Simulation summary

Pb4GeSeTe4 [R3m] by PET-OMat-S (machine-learned potential) (remark: without LO-TO splitting) -> highest optical phonon frequency at Γ 147 1/cm
indium gallium arsenide InGa2As3 [Cmc21, orthorhombic], (010) surface, 7.1 Å film by r2SCAN meta-GGA -> mean nearest-neighbour distance 2.444 Å, separation of the film's two opposite outermost atomic planes 5.368 Å, shortest interatomic distance 2.364 Å
intermetallic Ag3Au, (111)-oriented slab, about 7 Å thick, with Mg for the outermost Ag by PBE+D3(BJ) -> work function 4.27 eV
Ni [Fm-3m], (111) surface, 4.1 Å film by WC -> density of states within about 0.2 eV of the Fermi energy 1.964 states/eV per atom, spin polarisation near the Fermi level -81.11 %, largest local spin magnetic moment μ_spin 0.741 μ_B